Calculations on La2N3H3 (Fddd) with r2SCAN yield a volume of 14.6 Å³ per atom.